Formula, Space group, Case, Functional, Electron work function [eV]
hexagonal BiPd2Te (11-22) surface, #187, -, RPBE, 4.22
orthorhombic MoScSi (001) surface, #62, -, r2SCAN, 3.69
La2Ni, Pnma, "(210) surface, no spin", PBEsol, 2.92
hexagonal Al2LaPt3 (11-21) surface, #191, -, r2SCAN, 3.94
Ni2HfSb, P63/mmc, "(10-10) surface, no spin", r2SCAN+rVV10, 4.90
tetragonal AlFe8 (001) surface, #139, -, r2SCAN, 3.82
orthorhombic Au12In3Zn (010) surface, #25, -, r2SCAN, 4.67
tetragonal Ag2Pd5Sn (114) surface, #139, -, r2SCAN, 4.78